{"compound": "Rh3V2", "space_group": "Immm, orthorhombic", "method": "PBEsol", "bulk modulus [GPa]": 259}
{"compound": "CoNiGeSi", "space_group": "Pmm2", "method": "PET-OMat-S (machine-learned potential)", "remark": "doubtful: it relaxed to a cell whose proportions differ from the given one's by over 8%", "bulk modulus [GPa]": 165}